formula; space group; system; theory; remark; Fermi contact hyperfine parameter a of ¹¹⁵In [MHz]; anisotropic ¹¹⁵In hyperfine interaction constant b (A∥ = a + 2b) [MHz]
zinc-blende InP; F-43m; P on In's site, charge +1, spin 1/2, about C3v symmetry, nucleus: In with 4 P at 2.54 to 2.65 Å, 4.8 Å from the atom with the most spin, mean of 6 alike; r2SCAN on HSE06 geometries; "its structure isn't quite that of the measured centre; the isotropic part lacks core polarization; in a test radical the isotropic part was over 25% off the all-electron value"; -14.0; -1.13
bixbyite In2O3; -; N_O-Sn_In associate, charge +1, spin 1/2, on the In site with 6 O at a mean 2.18 Å, about C1 symmetry, nucleus: In with 5 O at 2.09 to 2.24 Å and 1 N at 2.51 Å, 2.51 Å from the atom with the most spin; HSE06; the isotropic part lacks core polarization; -209; 12.8